In vacancy close to the interface between Al<sub>2</sub>O<sub>3</sub> and the cation-terminated (001) surface of In<sub>0.5</sub>Ga<sub>0.5</sub>As, In<sub>0.5</sub>Ga<sub>0.5</sub>As side of interface 2 between the lower cation-terminated In<sub>0.5</sub>Ga<sub>0.5</sub>As(001) surface and Al<sub>2</sub>O<sub>3</sub>, depth 0.3 Å, site bonded to 2 As and 3 O by HISS (remark: one site in one model; the defect moves or rebonds away from this site; includes a wider rearrangement of the stack; not converged with the cell's size; the same calculation in HSE06 missed its lab check) -> E(+1/-1) − E<sub>V</sub>, with E<sub>V</sub> of In<sub>0.5</sub>Ga<sub>0.5</sub>As 0.47 eV
Ga vacancy point defect near the junction of InP(001) and In<sub>0.5</sub>Ga<sub>0.5</sub>As lattice-coherent with it in the plane, In<sub>0.5</sub>Ga<sub>0.5</sub>As side of interface 1, depth 5.2 Å, 4 As first neighbours by TASK (remark: one site in one model; a metastable level in HSE06; the same calculation in HSE06 missed its lab check) -> E(-2/-3) − E<sub>V</sub>, with E<sub>V</sub> of In<sub>0.5</sub>Ga<sub>0.5</sub>As 0.52 eV